First-principles data

| Compound | Space group | Case | Method | Remark | Result | measured |
|---|---|---|---|---|---|---|
| Fe$_4$NbV | F$\bar{4}$3m | - | LDA (VWN) | doubtful | DOS near E$_F$ (about ±0.2 eV) 1.657 states/eV per atom; spin polarization near the Fermi level -12.41 %; maximum spin magnetic moment on a single atom 1.387 Bohr magnetons | - |
| Hg$_5$Pb$_3$Te$_8$ | P3m1 | - | DFT (PBEsol) | - | average volume per atom 38.4 Å^3/atom | - |
| TiSc$_2$As$_3$ | I4/mmm | - | HSE03 | - | theoretical band gap 0.00 eV | - |
| In$_5$La$_4$Te$_{13}$ | Pbam | - | r2SCAN+D4 | - | formation energy per atom -1.06 eV per atom | - |
| InNi$_3$ | Pm$\bar{3}$m | +3.6% [110]/[001] shear strain | DFT-LDA | - | total magnetic moment per atom 0.15 Bohr magnetons per atom | - |
| CoPt6Ni5 | Immm | - | PET-OMat-S (machine-learned potential) | - | bulk elastic modulus 206 GPa | - |
| Eu$_2$H$_3$F | P$\bar{3}$m1 | - | DFT (PBEsol) | - | polycrystalline shear wave velocity 1.968 km s⁻¹; θ$_D$^el 283.8 K | - |
| Sc$_2$Y$_2$O | P4/mmm | P = 8 GPa | r2SCAN-L | - | DOS near E$_F$ (about ±0.2 eV) 1.020 states/eV per atom | - |
| NiCo$_3$ | P$\bar{6}$m2 | (0001) biaxial strain, ε = +1% | rSCAN | - | DOS near E$_F$ (about ±0.2 eV) 0.777 states/eV per atom; avg. Fermi velocity v$_F$ 3.643 10⁵ m/s; spin polarization near the Fermi level -67.15 %; maximum spin magnetic moment on a single atom 1.822 Bohr magnetons; strain energy per atom 3.150 meV/atom; average in-plane stress (tensile positive) 4.479 GPa | - |
| chalcopyrite InAgSe$_2$ | - | - | DFT-LDA | - | reflectance at 589 nm 32.42 %; index of refraction at 589 nm 3.040; k (589 nm) 1.293; index of refraction at 193 nm 1.717; k (193 nm) 2.011 | refractive index 2.62 (chalcopyrite, at 10600 nm) |
| Sn$_7$Fe$_7$F$_{34}$ | C2/m | constrained to the Fe$_7$Pb$_7$F$_{34}$ lattice | LDA+U | - | total magnetic moment per atom 0.71 Bohr magnetons per atom | - |
| LuTeF | Cmcm | - | mTASK | - | theoretical E$_g$^dir 3.357 eV | - |
| ZrCaO$_3$ | I4/mcm | - | MACE-MPA-0 (machine-learned potential) | without LO-TO splitting | ω$_{max}$(Γ) 791 cm-1 | - |
| Zn$_2$CdMgS$_4$ | R3m | - | r2SCAN meta-GGA | - | lattice parameter a 3.937 Å; unit-cell edge length c 38.85 Å; density 3.780 g/cc; average nearest-neighbour interatomic distance 2.375 Å; minimum first-shell distance around Zn 2.325 Å; largest Zn–ligand distance in the first coordination shell 2.386 Å | - |
| C8H7BrO2Ru | P-1 | - | r2SCAN+D3(BJ) | doubtful | electron effective mass 2.57 m0 | - |
| MgHCl | P63/mmc | - | GW (G0W0 from PBE) | - | theoretical E$_g$^dir 5.585 eV | - |
| UNi4Al | F-43m | +2% biaxial strain in the (001) plane | r2SCAN meta-GGA | - | lowest zone-centre optic mode frequency (negative when imaginary) -53.09 cm-1 | - |
| C$_5$N$_4$ | R3c | +4.5% [1$\bar{1}$00]/[11$\bar{2}$0] shear strain | HSE06+D3 | - | theoretical band gap 7.56 eV | - |
| PtPd2Tl | P4/mmm | +1.6% biaxial strain in the (001) plane | r2SCAN meta-GGA | - | DOS near E$_F$ (about ±0.2 eV) 0.727 states/eV per atom; avg. Fermi velocity v$_F$ 3.816 10⁵ m/s; strain energy per atom 2.620 meV/atom; average in-plane stress (tensile positive) 1.632 GPa | - |
| Cu$_2$CeLaSi$_2$ | P$\bar{6}$m2 | - | r2SCAN meta-GGA | - | theoretical band gap 0.00 eV | - |
| Fe2Pd2Ni5 | C2/m | - | r2SCAN meta-GGA | - | average volume per atom 11.9 Å^3/atom | - |
| FeSCl$_7$ | P1 | - | rev-vdW-DF2 | - | average volume per atom 25.6 Å^3/atom | - |
| MgB$_2$GeO$_6$ | R$\bar{3}$ | - | HSE06 hybrid DFT | - | theoretical E$_g$^dir 6.833 eV; hole effective mass (harmonic mean over directions) 1.398 m0 | - |
| Sn$_2$GeZnO$_4$ | Pm | - | HSE06 hybrid DFT | - | electron effective mass 0.34 m0 | - |